LDA+U predicts that CoTeI (space group C2/m, no. 12) has a K_0 of 31 GPa.